Task: estimate the HSE06 hybrid DFT result for LaInZnTe3 (space group P2_1/m).
Answer: electron effective mass m* 0.24 m_0

Q: What does r²SCAN+rVV10 give for Li$_{2}$TlI$_{3}$ (space group P$\bar{4}$m2, no. 115)?
A: The electron effective mass m* is 0.45 m_0.

Q: What does r2SCAN meta-GGA give for ordered KInAs$_{0.25}$P$_{0.75}$ (space group P1, no. 1) (remark: doubtful)?
A: The electron effective mass m* is 0.23 m_0.

Q: What does GGA-PBEsol give for Ba$_{2}$AgSbO$_{6}$ (space group I4/m, no. 87)?
A: The electron effective mass m* is 1.94 m_0.

Task: estimate the r²SCAN+SOC result for CsNa2F3 (space group Immm).
Answer: electron effective mass m* 0.52 m_0

Q: What does PBEsol+D3(BJ) give for MgB2F8 (space group C2/m)?
A: The electron effective mass m* is 0.64 m_0.

Q: What does GGA-PBEsol give for FrK2H3 (space group P-3m1) (remark: doubtful)?
A: The electron effective mass m* is 0.41 m_0.

Q: What does r2SCAN meta-GGA give for Ba3CaTe2Se2 (space group Cmmm) (remark: doubtful)?
A: The electron effective mass m* is 0.39 m_0.

Q: What does r2SCAN meta-GGA give for Ga2Ge2O7 (space group P21/c)?
A: The electron effective mass m* is 0.31 m_0.

Q: What does rev-vdW-DF2 give for SiS$_{2}$ (silicon disulfide) (space group P4$_{2}$/nmc, no. 137)?
A: The electron effective mass m* is 0.38 m_0.

Q: What does r²SCAN+D3(BJ)-ATM give for Cu4Ge2SeS5 (space group P1)?
A: The electron effective mass m* is 0.11 m_0.

Task: estimate the GGA-PBEsol result for CsInBr$_{2}$ (space group C2/c, no. 15).
Answer: electron effective mass m* 0.57 m_0